DFT results

tetragonal AuCoMoTi (110) surface (space group No. 99), slab thickness = 4.5 Å by DFT-PBEsol -> work function φ 4.56 eV
Ru2CoAl3 (space group Cmmm), (100) surface, 8.3 Å film by DFT-r2SCAN -> work function φ 4.76 eV
orthorhombic PdSSe (010) surface (space group No. 29), slab thickness = 5.7 Å by optB88-vdW -> work function φ 4.90 eV
trigonal N₃TiZr₂ (101̄0) surface (space group No. 164), slab thickness = 10.9 Å by DFT-PBE -> work function φ 3.01 eV
monoclinic Ge₂Si₂TiZr (100) surface (space group No. 5), slab thickness = 4.4 Å by DFT-PBEsol -> work function φ 4.17 eV
orthorhombic Ge₂NbTi (010) surface (space group No. 65), slab thickness = 9.5 Å by DFT-r2SCAN -> work function φ 3.77 eV
tetragonal yttrium nickel borocarbide (100) surface (space group No. 139), slab thickness = 3.5 Å by RPBE -> work function φ 4.15 eV
orthorhombic Ca₂MgPb₂Sr (100) surface (space group No. 31), slab thickness = 10.2 Å by DFT-PBEsol -> work function φ 2.69 eV
orthorhombic osmium(IV) sulfide (100) surface (space group No. 58), slab thickness = 4.5 Å by DFT-PBE -> work function φ 4.97 eV
Mo3Sn, (0001) film, about 9 Å thick by DFT (LDA) -> work function φ 4.82 eV
monoclinic CCr₂NNb₂ (010) surface (space group No. 11), slab thickness = 9.1 Å by DFT-PBEsol -> work function φ 4.03 eV
S₄SeSi₂Sn₂Te₃, two-dimensional crystal by DFT-HSE06 (remark: doubtful: this k-mesh is coarse for a metal) -> work function φ 4.86 eV
1T-titanium(IV) selenide, two-dimensional crystal, 3-layer by SCAN -> work function φ 5.48 eV
tetragonal Al₂FeMnSn₂ (001) surface (space group No. 115), slab thickness = 12.0 Å by DFT-PBE -> work function φ 4.38 eV
monoclinic Al₄Ni₃ (001) surface (space group No. 12), slab thickness = 13.7 Å by DFT-PBEsol -> work function φ 4.47 eV
SbScSeTe₂, neutral Se-on-Sb antisite in a sheet, calculated in a cell of 35 atoms by DFT-PBE (remark: doubtful) -> work function φ 5.69 eV
rhombohedral Al₂NP (101̄0) surface (space group No. 166), slab thickness = 5.5 Å by DFT-PBE -> work function φ 4.65 eV
Ti2SiGe (space group C2/m), (100) surface, 8.7 Å film by DFT (LDA) -> work function φ 3.99 eV
tetragonal CoCu₂Ni₂ (110) surface (space group No. 139), slab thickness = 3.5 Å by DFT-PBEsol -> work function φ 4.91 eV
B2 MnRh (110) surface, slab thickness = 8.5 Å by PW91 -> work function φ 4.29 eV
YbTe (space group Fm-3m), (001) surface, 9.3 Å film by DFT-PBEsol -> work function φ 3.00 eV
RuSc, (110) thin film, ca. 9 Å thick, outermost scandium exchanged for niobium by DFT-PBEsol -> work function φ 4.65 eV
aluminium arsenide, (110) thin film, ca. 12 Å thick, outermost arsenic exchanged for nitrogen by DFT-PBE (remark: doubtful) -> work function φ 4.68 eV
rhombohedral C₂GaV (112̄0) surface (space group No. 160), slab thickness = 4.9 Å by DFT (LDA) -> work function φ 4.38 eV